[DFT (LDA)] trigonal InAl5AsSb5 (P3m1), +1.5% biaxial strain parallel to (11-20): volume = 28.8 Å3/atom
[DFT-PBEsol] tetragonal Sc2TiGaC (P4/mmm): elastic constant C33 = 309.8 GPa, elastic constant C44 = 91.08 GPa, Voigt-Reuss-Hill Poisson ratio ν_VRH = 0.184, longitudinal sound speed in the polycrystalline material = 7.523 km s⁻¹, transverse acoustic velocity vT in polycrystalline form = 4.680 km s⁻¹, Debye temperature (elastic) = 607.7 K
[DFT-PBEsol] trigonal Ga3BN3As (P3m1): volume = 12.6 Å3/atom
[DFT-r2SCAN] rocksalt tantalum carbide, under uniaxial strain of +3% in the [110] direction: volumetric mass density = 14.22 g/cc, average distance from each atom to its closest neighbor = 2.222 Å, shortest C–X distance (X in the first shell) = 2.222 Å, distance from C to its farthest first-shell neighbor = 2.253 Å, mean transverse strain ε_trans = -0.752 % [measured: unstrained TaC (Fm-3m): density 14.48 g/cm³ (theoretical (fully dense))]
[r2SCAN+D3(BJ)] trigonal In2Bi2Se5 (P-3m1), -3% biaxial strain parallel to (0001): volume = 26.4 Å3/atom
[DFT-PBEsol] tetragonal TiCu2Al2 (I4/mmm): magnetic moment = 0.15 μB per atom
[DFT-PBEsol] trigonal TlCaRhI6 (P312): directionally averaged hole effective mass (harmonic mean) = 0.435 m₀, Voigt–Reuss–Hill shear modulus = 5.05 GPa, E_Hill = 13.70 GPa, elastic constant C11 = 26.52 GPa, elastic constant C12 = 17.46 GPa
[rVV10] SnMgSe2 (P63mc), +1.6% uniaxial strain along [1-100]: volume = 29.4 Å3/atom